We ran DFT-HSE06 on a substitutional silicon impurity at the aluminum site next to a nitrogen monovacancy in w-aluminum nitride (total magnetic moment 1 μB for q = +3 and 0 μB for q = +2, metastable configuration at q = +3) (remark: one charge is never the lowest (negative U); the pair isn't bound at some charges) and found that its (3+/2+) triple donor level above the valence band is 0.42 eV and its (3+/2+) triple donor level below the conduction band is 5.17 eV.
When a substitutional fluorine impurity at the oxygen site next to a substitutional phosphorus impurity at the silicon site in ZrSiO4 (zirconium orthosilicate) (No. 141) (lowest-energy configuration for each charge state) is calculated with DFT-HSE06 (remark: the pair may not be bound; not checked against measurements), the (2+/0) transition level above the valence band is 3.89 eV, the linear pressure coefficient of ε(+2/0) − E_VBM is 2 meV/GPa and the pressure coefficient of the (+2/0) transition level relative to the conduction band, as depth below the CBM is 25 meV/GPa.
We ran r²SCAN with HSE06 band edges on a cobalt interstitial defect in C-type yttria (remark: a lower state may be missing; less sure for a partly filled d or f shell; the host's gap may be too narrow) and found that its (2+/+) double donor level above the valence band is 2.57 eV, its (2+/+) double donor level below the conduction band is 3.08 eV, its (+/-) transition level above the valence band is 4.65 eV and its (+/-) transition level below the conduction band is 1.00 eV.
When a substitutional aluminum impurity at the silicon site next to a substitutional arsenic impurity at the silicon site in low quartz (silicon dioxide) (lowest-energy configuration for each charge state) is calculated with DD-r²SCAN (remark: the pair may not be bound; not checked against measurements), the (0/2-) transition level above the valence band is 7.41 eV, the linear pressure coefficient of ε(0/-2) − E_VBM is 69 meV/GPa and the pressure coefficient of the (0/-2) transition level relative to the conduction band, as depth below the CBM is 60 meV/GPa.
When an oxygen monovacancy next to a hydrogen interstitial defect in monoclinic hafnia (O site in a shell of 3 Hf, mean radius 2.08 Å, charge states +3 and +2 with net moments of 0 μB and 1 μB respectively) is calculated with DD-r²SCAN (remark: one charge is never the lowest (negative U); the pair isn't bound at some charges), the (3+/2+) triple donor level above the valence band is 3.95 eV and the (3+/2+) triple donor level below the conduction band is 2.63 eV.
We ran DD-r²SCAN on a substitutional aluminum impurity at the tin site next to a substitutional aluminum impurity at the tin site in rutile stannic oxide (lowest-energy configuration for each charge state) (remark: the pair may not be bound; not checked against measurements) and found that its (-/2-) double acceptor level above the valence band is 2.24 eV, its linear pressure coefficient of ε(-1/-2) − E_VBM is 0 meV/GPa and its pressure coefficient of the (-1/-2) transition level relative to the conduction band, as depth below the CBM is 54 meV/GPa.
We ran DD-RSH-CAM on a chlorine interstitial defect in Y3Al5O12 garnet (remark: a lower state may be missing; the host's gap may be too wide; the guest may have taken a host atom's site; this method missed its lab check) and found that its (0/-) acceptor level above the valence band is 4.61 eV and its (0/-) acceptor level below the conduction band is 3.46 eV.
When Cd on Al's site in MgAl2O4 spinel (Fd-3m) is calculated with DFT-HSE06 (remark: a lower state may be missing; the host's gap may be too narrow; not checked against measurements), the (+/0) donor level above the valence band is 1.01 eV, the (+/0) donor level below the conduction band is 6.17 eV, the (0/-) acceptor level above the valence band is 1.58 eV and the (0/-) acceptor level below the conduction band is 5.60 eV.
When Te on O's site in alpha-Al2O3 (R-3c) (net spin 0 μB at charge 0 and 1 μB at charge -1) is calculated with DFT-HSE06 (remark: one charge is never the lowest (negative U)), the (0/-) acceptor level above the valence band is 7.97 eV and the (0/-) acceptor level below the conduction band is 0.15 eV.
When a substitutional magnesium impurity at the silicon site next to a fluorine interstitial defect in 4H-silicon carbide (Si_h site, net magnetic moment 0 μB at q = -1 and 1 μB at q = -2, not the lowest-energy form but a metastable one at q = -1) is calculated with HISS (remark: one charge is never the lowest (negative U); this method missed its lab check), the (-/2-) double acceptor level above the valence band is 2.49 eV and the (-/2-) double acceptor level below the conduction band is 1.19 eV.
We ran DD-r²SCAN on an arsenic monovacancy next to a hydrogen interstitial defect in zincblende gallium(III) arsenide (net spin moment: 1 μB for charge +1, 0 μB for charge 0) (remark: one charge is never the lowest (negative U)) and found that its (+/0) donor level above the valence band is 0.36 eV and its (+/0) donor level below the conduction band is 0.99 eV.
We ran HSE06 + a hydrogenic model with r²SCAN's band mass on a substitutional carbon impurity at the antimony site in ordered AlSb0.75As0.25 (No. 215) (chemically ordered alloy) (remark: spin-orbit coupling matters here, and is left out; not checked against measurements) and found that its (0/-) acceptor level above the valence band is 0.06 eV and its (0/-) acceptor level below the conduction band is 1.36 eV.
We ran HSE06 on r²SCAN geometries on an added Co atom in a-Zr2Al2O7 (average of the lowest-energy sites of the cells) (remark: not checked against measurements; a learned potential made the glass) and found that its (3+/2+) triple donor level above the valence band is 1.12 eV and its (2+/+) double donor level above the valence band is 3.46 eV.
We ran DFT-HSE06 on a substitutional carbon impurity at the indium site in ordered In0.25Al0.75As (No. 215) (chemically ordered alloy) (remark: this method missed its lab check) and found that its (+/0) donor level above the valence band is 1.43 eV, its (+/0) donor level below the conduction band is 0.73 eV, its (0/-) acceptor level above the valence band is 1.76 eV and its (0/-) acceptor level below the conduction band is 0.40 eV.
We ran G0W0 from r²SCAN + r²SCAN relaxation energies on a tantalum interstitial defect in cubic scandia (remark: a lower state may be missing; spin-orbit coupling matters here, and is left out; less sure for a partly filled d or f shell; the host's gap may be too narrow; not converged with the cell's size; not checked against measurements) and found that its (+/0) donor level above the valence band is 4.37 eV and its (0/-) acceptor level above the valence band is 5.23 eV.
When a substitutional iodine impurity at the selenium site in cristobalite-like germanium diselenide (No. 122) is calculated with r²SCAN+rVV10 with HSE06 band edges (remark: this method missed its lab check), the (+/-) transition level above the valence band is 1.40 eV and the (+/-) transition level below the conduction band is 0.98 eV.
We ran HISS on a germanium substitutional next to a native silicon interstitial in diamond cubic silicon (No. 227) (net spin moment: 0 μB for charge +2, 1 μB for charge +1) (remark: one charge is never the lowest (negative U); this method missed its lab check) and found that its (2+/+) double donor level above the valence band is 0.87 eV and its (2+/+) double donor level below the conduction band is 0.55 eV.
When Ni adatom on freestanding monolayer 1T-SnSe2 is calculated with r²SCAN+rVV10 (remark: the adatom has sunk in, nearly as a split interstitial; such values missed their lab check), the (+/0) donor level above the valence band is 0.43 eV, the (+/0) donor level below the conduction band is 0.67 eV and the (+1/0) charge transition level relative to the vacuum level is -5.90 eV.
We ran DFT-HSE06 on an adatom of Mn on free-standing monolayer 2H-WSe2 (remark: such values missed their lab check) and found that its (+/0) donor level above the valence band is 1.18 eV, its (+/0) donor level below the conduction band is 0.89 eV and its (+1/0) charge transition level relative to the vacuum level is -4.29 eV.
When an argon interstitial defect in corundum-type gallium(III) oxide is calculated with r²SCAN with HSE06 band edges (remark: the carriers may be the host's own; a lower state may be missing; the guest may have taken a host atom's site; an unsure finite-size correction; the host's gap may be too narrow; the carriers probably lie mostly on the host's atoms), the (4+/3+) transition level above the valence band is 0.88 eV and the (4+/3+) transition level below the conduction band is 3.76 eV.
When a copper interstitial defect in ordered GeSe0.25S0.75 (No. 2) (chemically ordered alloy) is calculated with r²SCAN+rVV10 with HSE06 band edges (remark: a lower state may be missing; less sure for a partly filled d or f shell), the (+/-) transition level above the valence band is 1.10 eV and the (+/-) transition level below the conduction band is 0.52 eV.
When a carbon interstitial defect in ordered ZnSe0.25S0.75 (No. 215) (chemically ordered alloy) is calculated with DFT-HSE06 (remark: a lower state may be missing; the host's gap may be too narrow; this method missed its lab check), the (+/0) donor level above the valence band is 1.18 eV, the (+/0) donor level below the conduction band is 1.85 eV, the (0/-) acceptor level above the valence band is 2.31 eV and the (0/-) acceptor level below the conduction band is 0.72 eV.
We ran DFT-r2SCAN on Ga on Mg's site next to Ti on Mg's site in MgO (Fm-3m) (in its lowest form at each charge) (remark: the pair may not be bound; not checked against measurements) and found that its (2+/+) double donor level above the valence band is 3.81 eV, its linear pressure coefficient of ε(+2/+1) − E_VBM is 0 meV/GPa and its pressure coefficient of the (+2/+1) transition level relative to the conduction band, as depth below the CBM is 61 meV/GPa.
We ran r²SCAN with HSE06 band edges on Mo on Al's site in alpha-AlF3 (R-3c) (remark: less sure for a partly filled d or f shell; a charge may not be stable; the host's gap may be too narrow) and found that its (-/2-) double acceptor level above the valence band is 10.38 eV and its (-/2-) double acceptor level below the conduction band is 0.14 eV.
We ran PBEsol on r²SCAN geometries on an added Ru atom in a-TiSi2O6 (average of the lowest-energy sites of the cells) (remark: not checked against measurements; a learned potential made the glass; this method may prefer other sites; inside a band) and found that its (0/-) acceptor level above the valence band is 3.46 eV.
We ran DFT-r2SCAN on a substitutional rhenium impurity at the titanium site in rutile (titania) (total magnetic moment 1 μB for q = +2 and 2 μB for q = +1, metastable configuration at q = +1) (remark: depends on the cell's size; this method missed its lab check) and found that its (2+/+) double donor level above the valence band is 1.66 eV and its (2+/+) double donor level below the conduction band is 0.56 eV.
We ran DD-PBE0 on r²SCAN geometries on an added Ni atom in a-In2O3 (average of the lowest-energy sites of the cells) (remark: not checked against measurements; a learned potential made the glass; charge or spin leaves the guest in some cells; an electronic state is unsure; this method may prefer other sites) and found that its (3+/2+) triple donor level above the valence band is 1.51 eV.
When Ni_W–H_ad complex in free-standing monolayer 2H-WS2 is calculated with r²SCAN+rVV10 + spin-orbit coupling (remark: such values missed their lab check), the (-/2-) double acceptor level above the valence band is 2.29 eV, the (-/2-) double acceptor level below the conduction band is -0.58 eV and the (-1/-2) charge transition level relative to the vacuum level is -3.44 eV.
When a carbon interstitial defect in monoclinic zirconium dioxide (No. 14) (net spin moment: 1 μB for charge +1, 0 μB for charge 0) is calculated with DFT-r2SCAN (remark: one charge is never the lowest (negative U); this method missed its lab check), the (+/0) donor level above the valence band is 2.87 eV and the (+/0) donor level below the conduction band is 1.28 eV.
We ran r²SCAN+rVV10 on Nb on Pd's site in free-standing monolayer PdSe2 (pentagonal) (remark: such values missed their lab check) and found that its (+/0) donor level above the valence band is 0.20 eV, its (+/0) donor level below the conduction band is 1.41 eV and its (+1/0) charge transition level relative to the vacuum level is -5.42 eV.
We ran PBEsol on r²SCAN geometries on an extra Mn atom in organosilicate glass (SiCOH) whose bridges are one-quarter CH2 (average of the lowest-energy sites of the cells) (remark: not checked against measurements; the glass is a bond-switching model) and found that its (2+/0) transition level above the valence band is 1.93 eV.
When a substitutional magnesium impurity at the silicon site next to a substitutional titanium impurity at the silicon site in beta-silicon nitride (total magnetic moment 0 μB for q = 0 and 1 μB for q = -1, metastable configuration at q = -1) is calculated with DFT-HSE06, the (0/-) acceptor level above the valence band is 1.12 eV and the (0/-) acceptor level below the conduction band is 4.65 eV.